{"compound": "(101) surface of α-cristobalite SiO2 with 4.9 Q³ silanols/nm²", "system": "band of the Si-O stretch of OH bonded to Si (one mode per cell) at the reacting site after the step O-H* + Hf(NEt2)4 → O-Hf(NEt2)3* + HNEt2, 1.6 nm² supercell", "method": "PBEsol", "remark": "not checked against measurements; the product may have lower forms; rough, from few k-points", "infrared intensity (per cell, summed over both in-plane directions) [km/mol]": 140}